First-principles data

Calculations on the (010) surface plane of SrZrPdTe₃ (P2₁/m) (8.2-Å-thick slab) with BEEF-vdW yield an electron affinity (EA) of 3.99 eV.
Calculations on the (010) surface plane of Li₂NbO₃ (C2/m) (13.2-Å-thick slab) with BEEF-vdW yield an electron affinity (EA) of 3.46 eV.
With PBEsol, we obtain for the (010) surface plane of FeSbSe (P2₁/c) (6.0-Å-thick slab) an electron affinity (EA) of 4.69 eV.
Calculations on the (010) surface plane of Rb₂BaSn₂Se₄ (C2/m) (8.5-Å-thick slab) with TASK yield an electron affinity (EA) of 1.70 eV.